Simulation summary

Mo2Co in I4/mcm; r²SCAN; nearest neighbours (Co–Co) 2.39 Å; nearest neighbours (Mo–Co) 2.53 Å